Calculated properties

Calculations on Ni3PdCu8Si4 (Immm) with DFT-PBEsol yield a formation energy of -0.25 eV per atom.

Calculations on a (110) slab of Ba<sub>2</sub>Bi<sub>2</sub>S<sub>5</sub> (C2/m) (9.7 Å thin film) with SOGGA yield a computed electronic band gap of 1.38 eV.